[DFT-r2SCAN] ScNiGa2 (Cmcm): E_f = -0.7 eV per atom
[DFT-r2SCAN] WO3 (R3c): E_f = -2.3 eV per atom [measured: WO3 (P21/c): formation enthalpy = -201.45 kcal/mol (298 K, yellow form)]
[HSE06+D3] TlCd2InO2(OH)4F2 (P1): E_f = -1.4 eV per atom
[DFT-r2SCAN] Zr4O5N2 (Amm2): E_f = -3.0 eV per atom
[DFT-HSE06] B1 lead(II) selenide: E_f = -0.6 eV per atom [measured: formation enthalpy = -23.8 kcal/mol, or -0.516 eV/atom (NaCl type, 298 K)]
[DFT-r2SCAN] NdYBI2Br6 (P1): E_f = -1.6 eV per atom
[DFT-r2SCAN] ordered Hf0.5Ti0.5Au (P4mm): E_f = -0.5 eV per atom
[r2SCAN+rVV10] La3Au3Sb4 (I-43d): E_f = -1.1 eV per atom
[DFT-r2SCAN] Li7Sr8Mg2MnGa8Al14N31 (P1): E_f = -1.1 eV per atom
[DFT-r2SCAN] Ge2Sb2O9 (C2/c): E_f = -1.6 eV per atom
[DFT-r2SCAN] CaY2O2 (I4/mmm): E_f = -2.5 eV per atom
[r2SCAN+rVV10] TiAl3-type Pd3In (I4/mmm): E_f = -0.5 eV per atom
[DFT-HSE06] lanthanum rhodium oxide (LaRhO3) (Cmcm): E_f = -2.2 eV per atom
[DFT-r2SCAN] Be2Al5Si2As9 (C2): E_f = -0.4 eV per atom
[DFT-r2SCAN] Na13Nb4O17 (P-1): E_f = -2.3 eV per atom
[r2SCAN+rVV10] NaGa5S8 (P-4): E_f = -0.8 eV per atom
[rev-vdW-DF2] rhombohedral arsenic(III) telluride: E_f = 0.0 eV per atom [measured: As2Te3 (monoclinic, C2/m): formation enthalpy = -37.7 kJ/mol, or -0.0781 eV/atom (298.15 K)]
[DFT-r2SCAN] Mg4Pd5Be (Cmmm): E_f = -0.7 eV per atom
[r2SCAN+rVV10] KNaPtSiTe4 (I4/mcm): E_f = -0.6 eV per atom
[r2SCAN+U] Y11W12SiO48 (P1): E_f = -2.9 eV per atom
[DFT-r2SCAN] LiIrCuZn3 (P3m1): E_f = -0.3 eV per atom
[r2SCANh] W3PoTe12O48 (P-1): E_f = -1.1 eV per atom
[r2SCAN+rVV10] Hf4Zr4TlSi8Sb4Te4 (Cmmm): E_f = -0.7 eV per atom
[r2SCAN+rVV10] Cd2ScIn5O10F2 (I212121): E_f = -2.2 eV per atom
[DFT-r2SCAN] NbAs (P4/nmm): E_f = -0.6 eV per atom
[HSEsol] KTaO2 (P63/mmc): E_f = -2.2 eV per atom
[DFT-r2SCAN] Mo3Au2Si4 (I4/mmm): E_f = -0.2 eV per atom
[DFT-r2SCAN] Ti7N8 (Fm-3m): E_f = -1.8 eV per atom
[DFT-r2SCAN] CuAlZrSiN4 (Pc): E_f = -1.2 eV per atom
[DFT-r2SCAN] BeAl2GeN4 (I-42m): E_f = -1.2 eV per atom
[DFT-r2SCAN] Zr13Nb3N16 (P-6m2): E_f = -1.7 eV per atom
[r2SCAN+rVV10] Ca2Cd2As2S (R-3m): E_f = -1.2 eV per atom